1. first transition state in the aqueous cleavage of the Si-O bond of Si(OH)-O at a corner of the prism Si6O9, on the edge between its two triangles, whose other corners bear H (a cluster model of SiO2) by water, 3 further explicit waters, in pure water, associative path; at this point: Si-O forms: B3LYP-D4/C-PCM internuclear distance of the scissile Si–O bond to the leaving group 1.639 Å, magnitude of the imaginary frequency ν‡ 112 cm^-1, length of the forming Si–O bond 2.454 Å, forming bond–leaving group bond angle 79 degrees
2. alpha-CaF<sub>2</sub>, Hf substituting for Ca (Hf<sub>Ca</sub>): r²SCAN nearest-neighbour Hf–F distance, charge state +2 2.12 Å, distance of the Hf atom from the lattice site, charge +2 0.00 Å, nearest-neighbour Hf–F distance, charge state +1 2.22 Å, distance of the Hf atom from the lattice site, charge +1 0.00 Å, nearest-neighbour Hf–F distance, charge state 0 2.33 Å, distance of the Hf atom from the lattice site, charge 0 0.00 Å
3. gas-phase HCl activation by RuCl2(CO)2 through oxidative addition to yield RuHCl3(CO)2: ωB97M-V//ωB97X-D3(BJ) (remark: this method missed its lab check on activation energies) enthalpy of activation at 298 K (singlet pathway, from separated reactants) 66.2 kJ mol⁻¹
4. pristine Mo(110) compared to a-SiO<sub>2</sub> with a surface OH density of 4.1 per nm², initial uptake of MoCl5 after the inhibitor diethyl disulfide (100 Pa; a full layer wherever it stays), at 10 Pa precursor: transition-state theory on rev-vdW-DF2//r2SCAN+rVV10 (no better than guessing on published processes) (remark: this method missed its lab check on sticking probabilities; first steps on ideal surfaces, not a film's selectivity; one patch of a glass that a learned potential made; the slab has a lower form; this approach missed its lab check on selectivity; uptake on Mo(110) is rough; uptake on SiO2 may be too low) log10 of the Mo(110)/SiO<sub>2</sub> uptake rate ratio at 250 °C 2.0, log10 of the Mo(110)/SiO<sub>2</sub> uptake rate ratio at 400 °C 2.5, log10 of the Mo(110)/SiO<sub>2</sub> uptake rate ratio at 550 °C 2.8
5. α-cristobalite SiO2(101) with 4.9 single silanols per nm², O atom (in CH3Cl2HfO; bonded to C and Hf; accepting an H bond from O) of the adsorbed product of the step O-HfCl3* + MeOH → O-HfCl2(OMe)* + HCl (earlier: HfCl4 binds at O-H and loses Cl as HCl), coverage 0.61 per nm²: HSE06 ΔSCF on r2SCAN+rVV10 geometries (remark: not checked against measurements; the product may have lower forms) O 1s core-electron binding energy shift (ΔCEBE) relative to O bonded to H and C in an isolated methanol molecule -1.69 eV
6. the reaction Mo((CH3)3CN)2(N(CH3)2)2* + H* → Mo((CH3)3CN)2(N(CH3)2)* + HN(CH3)2* on Mo(110): harmonic transition-state theory on RPBE//rev-vdW-DF2 (remark: only an estimate, as no saddle converged) log10 of the forward reaction rate per site in s⁻¹ at unit coverages and 200 °C -2.4, log10 of the forward reaction rate per site in s⁻¹ at unit coverages and 300 °C 0.4, log10 of the forward reaction rate per site in s⁻¹ at unit coverages and 400 °C 2.4, log10 of the reverse rate constant in s⁻¹ at 300 °C, per site at unit coverages -5.6
7. second transition state in the aqueous cleavage of the Si-C bond of Si(OH)3-CH2Cl (a cluster model of a low-k film, as made or after a plasma) by F⁻, 3 further explicit waters, etchant at 1 mol/L, associative path; at this point: Si-C breaks and H transfer: B3LYP-D4/C-PCM internuclear distance of the scissile Si–C bond to the leaving group 2.811 Å, magnitude of the imaginary frequency ν‡ 365 cm^-1
8. amorphous Si3N4 with 4.3 NH2 and 4.3 NH per nm², reaction N-H* + SiH2(NEt2)2 → N-SiH2(NEt2)* + HNEt2 (SiH2(NEt2)2 = bis(diethylamino)silane), 2.33 nm² cell: optB88-vdW//r2SCAN+rVV10 (remark: r2SCAN+rVV10 missed its lab check on barriers; its edge-sharing tetrahedra may be unusually reactive; one patch of a glass that a learned potential made; the slab has a lower form) surface reaction barrier starting from the adsorbed state 1.44 eV, transition-state energy relative to the separated reactants 0.32 eV